First-principles data

We ran PBEsol on ScIrCoSn (space group F-43m, cubic) and found that its density of electronic states g(E) within roughly 0.2 eV on either side of the Fermi level is 0.325 states/eV per atom, its average band velocity magnitude at E_F is 4.867 10⁵ m/s, its spin polarization ratio near the Fermi energy is 80.40 %, its shear modulus (VRH average) is 71.99 GPa, its VRH-averaged elastic modulus E is 189.9 GPa and its elastic modulus C11 is 237.0 GPa.

When a MgY₂Se₃(100) slab (space group I4/mmm, tetragonal) (7.9 Å thick film) is calculated with HSE06, the density of electronic states g(E) within roughly 0.2 eV on either side of the Fermi level is 0.323 states/eV per atom.

When a La₅AgZn₄(110) slab (space group P4/mmm, tetragonal) (5.3 Å thick film) is calculated with PBEsol (remark: doubtful: the cells may differ in a second way, such as a distortion that only some of them made, so their differences needn't come from the stated change), the density of electronic states g(E) within roughly 0.2 eV on either side of the Fermi level is 1.440 states/eV per atom.

We ran PBEsol on Ba₂Cu₃O₅ (space group Cmmm, orthorhombic) and found that its density of electronic states g(E) within roughly 0.2 eV on either side of the Fermi level is 0.331 states/eV per atom, its shear modulus (VRH average) is 47.04 GPa, its VRH-averaged elastic modulus E is 122.7 GPa, its Poisson's ratio (Voigt–Reuss–Hill average) is 0.305, its polycrystalline longitudinal elastic wave velocity v_l is 5.198 km/s and its speed of sound (shear waves, polycrystal) is 2.756 km/s.

We ran r2SCAN on Mg2Zr2Zn (space group I4/mmm) and found that its density of electronic states g(E) within roughly 0.2 eV on either side of the Fermi level is 0.648 states/eV per atom.

When a Sc₄ZrRu₅(110) slab (space group P4/mmm, tetragonal) (6.8 Å thick film) is calculated with HISS, the density of electronic states g(E) within roughly 0.2 eV on either side of the Fermi level is 0.661 states/eV per atom.

When a MoPt₂Cu(110) slab (space group P4/mmm, tetragonal) (7.8 Å thick film) is calculated with HISS, the density of electronic states g(E) within roughly 0.2 eV on either side of the Fermi level is 0.599 states/eV per atom.

When a Zr₂PtGe(010) slab (space group P2₁/m, monoclinic) (3.9 Å thick film) is calculated with MS0, the density of electronic states g(E) within roughly 0.2 eV on either side of the Fermi level is 1.017 states/eV per atom.

When ZrRuSb (space group F-43m, cubic) is calculated with TM, the density of electronic states g(E) within roughly 0.2 eV on either side of the Fermi level is 1.381 states/eV per atom and the average band velocity magnitude at E_F is 2.736 10⁵ m/s.

When a (110)-cut slab of HfPtNiIn (~9 Å thick, outermost In replaced by Ga) is calculated with r2SCAN, the density of electronic states g(E) within roughly 0.2 eV on either side of the Fermi level is 0.635 states/eV per atom.

When the (110) surface of CaYCu2Ga4 (space group Amm2) (8.9 Å film) is calculated with r²SCAN+D3(BJ)-ATM (remark: doubtful), the density of electronic states g(E) within roughly 0.2 eV on either side of the Fermi level is 0.373 states/eV per atom.

When a CeRuSn(010) slab (space group C2/m, monoclinic) (4.8 Å thick film) is calculated with HSE06, the density of electronic states g(E) within roughly 0.2 eV on either side of the Fermi level is 0.438 states/eV per atom.

When the (010) surface of NiCuAl (space group Cmcm) (5.9 Å film) is calculated with HSEsol (remark: doubtful), the density of electronic states g(E) within roughly 0.2 eV on either side of the Fermi level is 0.330 states/eV per atom.

When a PtAuAg₂(11-20) slab (space group R-3m, rhombohedral) (4.2 Å thick film) is calculated with TM (remark: doubtful), the density of electronic states g(E) within roughly 0.2 eV on either side of the Fermi level is 0.587 states/eV per atom.

When the (100) surface of BaAg2Bi2 (space group P4/nmm) (4.9 Å film) is calculated with HSE06 (remark: doubtful), the density of electronic states g(E) within roughly 0.2 eV on either side of the Fermi level is 0.217 states/eV per atom.

We ran PBEsol on a CsCl-type DyAl(110) slab (10.1 Å thick film) (remark: doubtful) and found that its density of electronic states g(E) within roughly 0.2 eV on either side of the Fermi level is 3.966 states/eV per atom.

We ran HSE06 on a SrRhAs(11-20) slab (space group P6₃/mmc, hexagonal) (8.3 Å thick film) and found that its density of electronic states g(E) within roughly 0.2 eV on either side of the Fermi level is 0.524 states/eV per atom.

When Pt₂Ag₃ (space group I4/mmm, tetragonal) is calculated with HISS, the density of electronic states g(E) within roughly 0.2 eV on either side of the Fermi level is 0.279 states/eV per atom.

We ran PBEsol on CoNiTe₄ (space group C2/m, monoclinic) and found that its density of electronic states g(E) within roughly 0.2 eV on either side of the Fermi level is 0.478 states/eV per atom.

We ran PBEsol on a V₃Mo(110) slab (space group Cmcm, orthorhombic) (4.9 Å thick film) and found that its density of electronic states g(E) within roughly 0.2 eV on either side of the Fermi level is 1.123 states/eV per atom.

When a Mg₆PtGa₂(10-10) slab (space group P-62m, hexagonal) (20.1 Å thick film) is calculated with r2SCAN, the density of electronic states g(E) within roughly 0.2 eV on either side of the Fermi level is 0.385 states/eV per atom.

When VSn2S4Se2 (space group C2/m) is calculated with LDA, the density of electronic states g(E) within roughly 0.2 eV on either side of the Fermi level is 0.531 states/eV per atom, the spin polarization ratio near the Fermi energy is 73.81 % and the maximum spin magnetic moment on a single atom is 0.998 Bohr magnetons.

When the (110) surface of Nb3In (space group P4/mmm) (7.2 Å film) is calculated with r2SCAN, the density of electronic states g(E) within roughly 0.2 eV on either side of the Fermi level is 0.945 states/eV per atom.

When an Au₆Ag₂In(010) slab (space group C2/m, monoclinic) (6.3 Å thick film) is calculated with r2SCAN, the density of electronic states g(E) within roughly 0.2 eV on either side of the Fermi level is 0.329 states/eV per atom.

When Ti₄VN₄ (space group I4/m, tetragonal) is calculated with TM, the density of electronic states g(E) within roughly 0.2 eV on either side of the Fermi level is 0.454 states/eV per atom.

When aluminum diboride (space group P6/mmm, hexagonal) is calculated with SCAN+rVV10, the density of electronic states g(E) within roughly 0.2 eV on either side of the Fermi level is 0.119 states/eV per atom.

When an InPd₄Sb₃(010) slab (space group Imm2, orthorhombic) (11.2 Å thick film) is calculated with rMS-RPBEl, the density of electronic states g(E) within roughly 0.2 eV on either side of the Fermi level is 0.631 states/eV per atom.

When the (11-20) surface of Mg2CoSn (space group P63/mmc) (8.8 Å film) is calculated with N12, the density of electronic states g(E) within roughly 0.2 eV on either side of the Fermi level is 0.803 states/eV per atom.

We ran HSE06 on a PtNi₂Cu₃(11-20) slab (space group P3m1, trigonal) (6.5 Å thick film) and found that its density of electronic states g(E) within roughly 0.2 eV on either side of the Fermi level is 0.271 states/eV per atom, its spin polarization ratio near the Fermi energy is -12.90 % and its maximum spin magnetic moment on a single atom is 1.107 Bohr magnetons.

We ran TASK on a Mo₂RhNi(110) slab (space group Pmmm, orthorhombic) (6.6 Å thick film) and found that its density of electronic states g(E) within roughly 0.2 eV on either side of the Fermi level is 1.028 states/eV per atom.

When the (010) surface of Y4RhNi (space group C2/c) (13.1 Å film) is calculated with r²SCAN+rVV10, the density of electronic states g(E) within roughly 0.2 eV on either side of the Fermi level is 1.018 states/eV per atom.

When Ti₂Al₅ (space group C2/m, monoclinic) is calculated with LDA, the density of electronic states g(E) within roughly 0.2 eV on either side of the Fermi level is 0.609 states/eV per atom.